Simulation summary

Formula  Case  Functional  Remark  Result
ZrSi2 grown by thermal ALD on Si-terminated ZrSi2(021) (indexed with c < a < b) from ZrBr4 and Si2H6 in sequence  doses: 10 Pa for 2 s then 100 Pa for 10 s, with 5 s purges  a mean-field microkinetic model on r²SCAN+rVV10//rev-vdW-DF2 (worse than guessing on published processes)  this model missed its lab check; some by-products' volatility is assumed; no growth of ZrSi2; that may be false, as this functional puts deposition too far uphill  net Si growth per cycle (100 °C) 0.00 atoms/nm²; net Zr growth per cycle (100 °C) 0.00 atoms/nm²; net Si growth per cycle (200 °C) 0.0050 atoms/nm²; net Zr growth per cycle (200 °C) 0.00 atoms/nm²; net Si growth per cycle (300 °C) 0.0066 atoms/nm²; net Zr growth per cycle (300 °C) 0.00 atoms/nm²
thermal ALD of TiSi2 on Si-terminated C49-TiSi2(021) (axes a < c < b) from Ti(N(CH3)2)2Cl2, then SiH3Cl  doses: 10 Pa for 2 s then 100 Pa for 10 s, with 5 s purges  a mean-field microkinetic model on RPBE//rev-vdW-DF2 (worse than guessing on published processes)  this model missed its lab check; growth from the precursor alone may be false; the model has no sink for the precursor's carbon, so any that stays limits growth; some by-products' volatility is assumed; no growth of TiSi2; that may be false, as this functional puts deposition too far uphill  net Si growth per cycle (100 °C) 0.00 atoms/nm²; net Ti growth per cycle (100 °C) 0.00 atoms/nm²; net Si growth per cycle (200 °C) 0.00 atoms/nm²; net Ti growth per cycle (200 °C) 0.00 atoms/nm²; net Si growth per cycle (300 °C) 0.00 atoms/nm²; net Ti growth per cycle (300 °C) 0.00 atoms/nm²